formula & symmetry & system & functional & remark & result \\
\hline
rhodium diarsenide & P21/c & conduction electrons & HSE06 + SOC & - & Seebeck coefficient at 900 K (doping 1e+18 per cm³) 72 μV/K; Seebeck coefficient at 900 K (doping 1e+19 per cm³) -367 μV/K; Seebeck coefficient at 900 K (doping 1e+20 per cm³) -379 μV/K; Seebeck coefficient at 900 K (doping 1e+21 per cm³) -190 μV/K \\
TlBr2 & Pnna & conduction electrons & r²SCAN + SOC & - & Seebeck coefficient at 900 K (doping 1e+18 per cm³) -631 μV/K; Seebeck coefficient at 900 K (doping 1e+19 per cm³) -434 μV/K; Seebeck coefficient at 900 K (doping 1e+20 per cm³) -248 μV/K; Seebeck coefficient at 900 K (doping 1e+21 per cm³) -93 μV/K \\
Ag3TaSe2S2 & Cmm2 & conduction electrons & HSE06 + SOC & - & Seebeck coefficient at 900 K (doping 1e+18 per cm³) -735 μV/K; Seebeck coefficient at 900 K (doping 1e+19 per cm³) -537 μV/K; Seebeck coefficient at 900 K (doping 1e+20 per cm³) -339 μV/K; Seebeck coefficient at 900 K (doping 1e+21 per cm³) -141 μV/K \\
Y2CF2 & P-3m1 & conduction electrons & r²SCAN + SOC & - & Seebeck coefficient at 900 K (doping 1e+18 per cm³) -685 μV/K; Seebeck coefficient at 900 K (doping 1e+19 per cm³) -490 μV/K; Seebeck coefficient at 900 K (doping 1e+20 per cm³) -295 μV/K; Seebeck coefficient at 900 K (doping 1e+21 per cm³) -125 μV/K \\
Ba3Bi2TeO9 & P-3c1 & hole carriers & r²SCAN + SOC & - & Seebeck coefficient at 900 K (doping 1e+18 per cm³) 732 μV/K; Seebeck coefficient at 900 K (doping 1e+19 per cm³) 534 μV/K; Seebeck coefficient at 900 K (doping 1e+20 per cm³) 335 μV/K; Seebeck coefficient at 900 K (doping 1e+21 per cm³) 137 μV/K \\
C20H12FeN8Pd & P-1 & conduction electrons & r²SCAN + SOC & The undoped crystal's own electrons and holes change the coefficient by 10 μV/K or more up to 10¹⁸ per cm³ at 900 K, and the second set's often at heavier doping and lower temperature too. Those values hang on the gap, and on giving electrons and holes the same relaxation time. r2SCAN usually makes a gap too narrow. HSE06 gives these bands a gap of 2.87 eV; The electrons are so heavy that they may hop rather than move in bands, which the calculation assumes & Seebeck coefficient at 900 K (doping 1e+18 per cm³) -715 μV/K; Seebeck coefficient at 900 K (doping 1e+19 per cm³) -551 μV/K; Seebeck coefficient at 900 K (doping 1e+20 per cm³) -351 μV/K; Seebeck coefficient at 900 K (doping 1e+21 per cm³) -142 μV/K \\
Ga2SiS & I-42d & hole carriers & HSE06 + SOC & - & Seebeck coefficient at 900 K (doping 1e+18 per cm³) 772 μV/K; Seebeck coefficient at 900 K (doping 1e+19 per cm³) 574 μV/K; Seebeck coefficient at 900 K (doping 1e+20 per cm³) 376 μV/K; Seebeck coefficient at 900 K (doping 1e+21 per cm³) 183 μV/K \\
wurtz-stannite AgCd2GaSe4 & - & conduction electrons & r²SCAN + SOC & - & Seebeck coefficient at 900 K (doping 1e+18 per cm³) -356 μV/K; Seebeck coefficient at 900 K (doping 1e+19 per cm³) -176 μV/K; Seebeck coefficient at 900 K (doping 1e+20 per cm³) -61 μV/K \\